Simulation summary

Sc3Ni2In4 in P-6, Cd substituting for In (11-fold site), 1 in 12 by GGA-PBEsol → density of states within about 0.4 eV of the Fermi energy 0.453 states/eV per atom